DFT results

- hexagonal Pr₃Rh₂Tl₃ [P6̄2m, hexagonal]: r²SCAN+rVV10 work of adhesion to Mg(0001) by r2SCAN+rVV10 1.64 J/m², wetting ratio with Mg(0001) by r2SCAN+rVV10 1.16
- Ba₂ZnAs₂(010) [Ibam]/MgO(100) [Fm3̄m] heterojunction: r²SCAN+rVV10 with HSE06 band edges valence offset (film less substrate) 3.36 eV, conduction offset (film less substrate) -2.21 eV